Calculated properties

WBa₂O₅ in No. 15 was studied in hybrid DFT (HSE06), where its shear modulus (Hill average) equals 41.37 GPa, its Young's modulus (Hill average) equals 106.5 GPa, its highest zone-centre vibration of the computed cell equals 863.6 cm⁻¹, its Poisson's ratio (Hill average) equals 0.287, its longitudinal speed of sound in a polycrystal equals 4.508 km/s and its transverse speed of sound in a polycrystal equals 2.463 km/s.